GdAl7TaNb7O32 in Pm was studied in a learned potential, on a structure that the potential relaxed and DFT didn't, where its volume of the MLFF-optimized structure without DFT optimization equals 12.11 Å³ per atom, its MLFF formation energy E_form of the MLFF-optimised structure without DFT re-optimisation equals -3.120 eV/atom and its MLIP energy above competing phases (MLIP-relaxed structure, no DFT relaxation) equals 67 meV atom⁻¹.